hydrogen-occupied oxygen vacancy (one H) in amorphous InGaZnO4, mean over 4 sites with 3 In and 1 Zn nearby by HSE06 (remark: a learned potential made the glass; not checked against measurements) => ΔE_fill per H from H2 gas, empty vacancy q = 0, filled vacancy q = +1, EF at CBM (negative = energetically favourable) 0.06 eV, ΔE_fill per H from H2 gas, empty vacancy q = +2, filled vacancy q = +1, EF at CBM (negative = energetically favourable) -0.88 eV